Computed values

Q: What does LDA give for ScAg5As (P4/mmm) (+1% equibiaxial strain in (001))?
A: The average DOS within approximately ±0.2 eV of the Fermi level is 0.539 states/eV per atom, the strain energy is 0.652 meV atom⁻¹ and the average in-plane normal stress (+ tensile, − compressive) is 0.661 GPa.

Task: estimate the LDA result for palladium diselenide (Pnnm).
Answer: average DOS within approximately ±0.2 eV of the Fermi level 0.552 states/eV per atom

Task: estimate the r²SCAN result for La2ScAg (I4/mmm) (on the lattice of La2YAg).
Answer: average DOS within approximately ±0.2 eV of the Fermi level 1.216 states/eV per atom

Task: estimate the optB86b-vdW result for La2FeIr4Si3 (P-4m2) (remark: not the ground state).
Answer: average DOS within approximately ±0.2 eV of the Fermi level 0.528 states/eV per atom, degree of spin polarisation around E_F -1.91 % and max. atomic spin moment m_s 2.288 μ_B

Task: estimate the r²SCAN result for Tl2Te5 (C2/m).
Answer: average DOS within approximately ±0.2 eV of the Fermi level 0.052 states/eV per atom

Q: What does r²SCAN give for Rh4Zn3Sb (I4/mmm)?
A: The average DOS within approximately ±0.2 eV of the Fermi level is 0.201 states/eV per atom.

Q: What does rev-vdW-DF2 give for Cu2V2Se3S3 (Pm) (+0.75% uniaxial strain along [001])?
A: The average DOS within approximately ±0.2 eV of the Fermi level is 0.608 states/eV per atom, the strain energy is 0.298 meV atom⁻¹ and the σ_uniaxial (tensile > 0) is 0.643 GPa.

Q: What does WC give for Rh4Ir2In2BC (I4/mmm)?
A: The average DOS within approximately ±0.2 eV of the Fermi level is 0.522 states/eV per atom.

Task: estimate the PBEsol+SOC result for Co4PtPdNi2 (Cmmm) (P = 10 GPa).
Answer: average DOS within approximately ±0.2 eV of the Fermi level 1.090 states/eV per atom, max. atomic spin moment m_s 1.693 μ_B and maximum absolute local orbital moment 0.075 μ_B

Task: estimate the WC result for InGaPSb (Pmmm).
Answer: average DOS within approximately ±0.2 eV of the Fermi level 0.485 states/eV per atom and average electron speed at the Fermi level 8.519 10⁵ m/s

Task: estimate the r2SCAN+SOC result for ordered TaGa0.75Al0.25 (Pmm2) (+1.5% uniaxial strain parallel to [001]).
Answer: average DOS within approximately ±0.2 eV of the Fermi level 0.212 states/eV per atom

Q: What does LDA give for FePt5 (Cmmm)?
A: The average DOS within approximately ±0.2 eV of the Fermi level is 1.084 states/eV per atom, the degree of spin polarisation around E_F is -17.30 %, the max. atomic spin moment m_s is 3.060 μ_B, the MCA energy (positive for easy-axis anisotropy) is -0.265 meV atom⁻¹, the volumetric magnetocrystalline anisotropy K_mc (positive for easy axis, negative for easy plane) is -2.918 MJ/m³ and the orbital moment of the most magnetic element is 0.080 μ_B.

Task: estimate the PBEsol result for PdNi2B (Cmcm) (-0.5% equibiaxial strain in (001)).
Answer: average DOS within approximately ±0.2 eV of the Fermi level 0.625 states/eV per atom, strain energy 0.319 meV atom⁻¹ and average in-plane normal stress (+ tensile, − compressive) -1.136 GPa

Task: estimate the PBEsol+SOC result for VAsSiO (Pmma) (at the lattice parameters of CrAsSiO).
Answer: average DOS within approximately ±0.2 eV of the Fermi level 0.561 states/eV per atom, max. atomic spin moment m_s 1.216 μ_B and maximum absolute local orbital moment 0.029 μ_B

Task: estimate the AM05 result for HfMoCN (R3m).
Answer: average DOS within approximately ±0.2 eV of the Fermi level 0.367 states/eV per atom and average electron speed at the Fermi level 5.396 10⁵ m/s

Task: estimate the PBEsol result for Ni7Ge (Fm-3m).
Answer: average DOS within approximately ±0.2 eV of the Fermi level 1.295 states/eV per atom, degree of spin polarisation around E_F -64.94 % and max. atomic spin moment m_s 0.610 μ_B